Simulation summary

Ti at the Σ5 (310)[001] symmetric tilt boundary in body-centred cubic W, substituting for W, 6.3 solute atoms per nm² / PBEsol + Landauer transport (remark: the same calculation in r2SCAN missed its lab check on pure metals' clean boundaries; the solute hardly binds there; the solute's site lies off the boundary plane; may not be converged) / additional specific resistance due to the solute 0.47 fΩ m² / RA 1.49 fΩ m² / R̄ 58.7 % / Landauer conductance per unit area 0.3930 ×10¹⁵ S/m²
Sn dopant at a symmetric tilt grain boundary in bcc Mo (Σ17, boundary plane (530), rotation axis [001]), substituting for Mo, 1.15 solute atoms per nm² / PBEsol + Landauer transport (remark: the same calculation in r2SCAN missed its lab check on pure metals' clean boundaries; may not be converged) / additional specific resistance due to the solute 0.056 fΩ m² / RA 0.867 fΩ m² / R̄ 51.7 % / Landauer conductance per unit area 0.5968 ×10¹⁵ S/m²
F-doped (11-24)[1-100] symmetric tilt grain boundary in hcp Ru, substituting for Ru, 3.1 solute atoms per nm² / r2SCAN + Landauer transport (remark: this method missed its lab check on pure metals' clean boundaries; may not be converged) / additional specific resistance due to the solute 0.12 fΩ m² / RA 0.863 fΩ m² / R̄ 60.3 % / Landauer conductance per unit area 0.6991 ×10¹⁵ S/m²
B at the Σ7 (111) twist grain boundary in fcc Cu, interstitial, 2.58 solute atoms per nm² / LAK + Landauer transport (remark: the same calculation in r2SCAN missed its lab check on pure metals' clean boundaries; the solute changed the boundary's structure; may not be converged) / additional specific resistance due to the solute 0.148 fΩ m² / RA 0.252 fΩ m² / R̄ 22.0 % / Landauer conductance per unit area 0.8711 ×10¹⁵ S/m²
Ta substituting for Ni at the Σ3 (111)[1-10] symmetric tilt grain boundary in CsCl-type NiAl, 3.52 solute atoms per nm² / LAK + Landauer transport (remark: the same calculation in r2SCAN missed its lab check on pure metals' clean boundaries; the solute changed the boundary's structure; may not be converged) / additional specific resistance due to the solute 0.91 fΩ m² / RA 1.63 fΩ m² / R̄ 63.7 % / Landauer conductance per unit area 0.3913 ×10¹⁵ S/m²
Sn at the Σ5(001) twist GB in fcc Rh, substituting for Rh, 1.38 solute atoms per nm² / LAK + Landauer transport (remark: the same calculation in r2SCAN missed its lab check on pure metals' clean boundaries; may not be converged) / additional specific resistance due to the solute 0.077 fΩ m² / RA 0.452 fΩ m² / R̄ 52.0 % / Landauer conductance per unit area 1.151 ×10¹⁵ S/m²
H at the Σ9 (221)[1-10] symmetric tilt grain boundary in fcc Ir, interstitial, 4.51 solute atoms per nm² / LAK + Landauer transport (remark: the same calculation in r2SCAN missed its lab check on pure metals' clean boundaries; may not be converged) / additional specific resistance due to the solute 0.054 fΩ m² / RA 0.728 fΩ m² / R̄ 58.4 % / Landauer conductance per unit area 0.8017 ×10¹⁵ S/m²